First-principles data

## ordered RbSbS0.5Se1.5 (space group P1, No. 1), point defect P_Se (site 1 of 3), 1 out of 12
GGA-PBEsol results
net spin moment of the cell: 1 μB
largest spin moment on one atom: 0.248 μB